Simulation summary

r2SCAN+rVV10 run on bare (110) face of molybdenum, MoO2Cl2 adsorbed on a full inhibitor layer of 2,2,6,6-tetramethyl-3,5-heptanedione (enol) (bound by Hthd → C11H19O2* + ½ H2; 1.3 per nm²), less one molecule per cell,, 1.54 nm² periodic slab model (remark: not checked against measurements) finished: adsorption energy for molecular (undissociated) adsorption, negative if favorable = -4.96 eV
ωB97M-V//r2SCAN+rVV10 run on a-SiO2 (4.1 OH/nm²), bis(ethylcyclopentadienyl)ruthenium adsorbed on a full inhibitor layer of dichlorodimethylsilane (bound by SiMe2Cl2 + H* → SiC2H6Cl* + HCl; 2.8 per nm²), 1.45 nm² periodic slab model (remark: not checked against measurements; one patch of a glass that a learned potential made; the slab has a lower form) finished: adsorption energy for molecular (undissociated) adsorption, negative if favorable = -0.73 eV
optB88-vdW//r2SCAN+rVV10 run on a-HfO2 (6.7 OH/nm²), HfCl4 adsorbed on a full inhibitor layer of trimethoxy(propyl)silane (bound by Si(nPr)(OMe)3 + H* → SiC5H13O2* + CH4O; 2.5 per nm²), 1.19 nm² periodic slab model (remark: not checked against measurements; includes a rearrangement of the surface; it binds more strongly between the inhibitors; one patch of a glass that a learned potential made) finished: adsorption energy for molecular (undissociated) adsorption, negative if favorable = -1.16 eV
ωB97M-V//r2SCAN+rVV10 run on β-Si3N4(0001) with mixed OH/NH termination (6.0 and 6.0 groups per nm², respectively), acetylacetone (enol) adsorbed, 1.50 nm² periodic slab model (remark: not checked against measurements; the slab has a lower form) finished: adsorption energy for molecular (undissociated) adsorption, negative if favorable = -0.85 eV
ωB97M-V//r2SCAN+rVV10 run on amorphous Al2O3 with 7.2 OH per nm², (benzene)(1,3-cyclohexadiene)ruthenium adsorbed, 1.11 nm² cell (remark: not checked against measurements; includes a surface proton's move; one patch of a glass that a learned potential made; the slab has a lower form) finished: adsorption energy for molecular (undissociated) adsorption, negative if favorable = -1.08 eV
rev-vdW-DF2//r2SCAN+rVV10 run on bare Cu(111), RuO4 adsorbed on a full inhibitor layer of 3-hexyne (bound by hexyne → C6H9* + ½ H2; 2.7 per nm²), 1.48 nm² cell (remark: not checked against measurements; the inhibitors move aside, over an unknown barrier) finished: adsorption energy for molecular (undissociated) adsorption, negative if favorable = -2.53 eV
optB88-vdW//r2SCAN+rVV10 run on bare (0001) face of ruthenium, tricarbonyl(trimethylenemethane)ruthenium adsorbed on a full inhibitor layer of benzenethiol (bound by PhSH → C6H5* + S* + ½ H2; 1.9 per nm²), 1.57 nm² periodic slab model (remark: not checked against measurements; it binds more strongly between the inhibitors) finished: adsorption energy for molecular (undissociated) adsorption, negative if favorable = -0.71 eV
r2SCAN+rVV10 run on bare (110) face of tungsten, MoO2Cl2 adsorbed on a full inhibitor layer of (dimethylamino)trimethylsilane (bound by SiMe3(NMe2) → SiC5H14N* + ½ H2; 2.0 per nm²), 1.48 nm² periodic slab model (remark: not checked against measurements) finished: adsorption energy for molecular (undissociated) adsorption, negative if favorable = -1.94 eV
r2SCAN+rVV10 run on pristine TiN(100), (2,4-dimethylpentadienyl)(ethylcyclopentadienyl)ruthenium adsorbed on a full inhibitor layer of acetic acid (bound by AcOH → C2H3O2* + ½ H2; 5.6 per nm²), less one molecule per cell,, 1.78 nm² periodic slab model (remark: not checked against measurements) finished: adsorption energy for molecular (undissociated) adsorption, negative if favorable = -1.28 eV